Computed values

According to DFT-LDA, a (10-10) film of Sc2Co3Al (about 9 Å thick (on the ordered crystal's own axes), with Ni for the outermost Co) has a calculated electronic band gap of 0.0 eV.
At the r2SCAN meta-GGA level, a (010) slab of magnesium cadmium mercury selenide Mg2CdHgSe4 in Cm (10.7-Å-thick slab) shows a calculated electronic band gap of 2.0 eV.